First-principles data

methylated amorphous SiO2 (a model of SiOCH), with 2.8 Si-CH3 and 1.4 OH per nm², tetrakis(dimethylamido)hafnium adsorbed on a full inhibitor layer of bis(dimethylamino)dimethylsilane (bound by SiMe2(NMe2)2 + H* → SiC4H12N* + C2H7N; 0.7 per nm²), 1.45 nm² cell by transition-state theory on optB88-vdW//r2SCAN+rVV10 (remark: not checked against measurements; one patch of a glass that a learned potential made; the slab may have a lower form; with estimated vibrations) -> Arrhenius desorption activation energy of the intact molecule at 250 °C 1.02 eV, log10 k_des (k_des in s⁻¹) for desorption of the intact molecule at 150 °C 6.9, log10 k_des (k_des in s⁻¹) for desorption of the intact molecule at 250 °C 9.3, log10 k_des (k_des in s⁻¹) for desorption of the intact molecule at 350 °C 10.8